According to r²SCAN, the CsCl-type RuAl(110) / 4 atomic planes of rock-salt TiN(001) / CsCl-type RuAl(110) junction (layers given from bottom to top, coincidence supercell of 7:10:7 surface cells, strain ≤ 0.9%, close-packed directions rotated by 9° then 9° from one crystal to the next) (remark: this method missed its lab check; an idealized interface; it has moments that may be an artifact; a lower structure may exist) has a work of adhesion between the lower RuAl and the TiN of 2.17 J/m^2.
According to RPBE, the N-terminated rock-salt TaN(111) / C54 TiSi2(001) junction (bottom layer first, surface-cell ratio 7:3, at most 0.3% strain, each crystal's close-packed direction rotated by 18° relative to that of the one below, lattice parameters ordered a < b < c) (remark: the same calculation in r2SCAN missed its lab check; an idealized interface; a layer is distorted or partly rebuilt; counted to the lower form of the bare face) has an interfacial work of adhesion between the TaN underlayer and the TiSi2 overlayer of 1.03 J/m^2.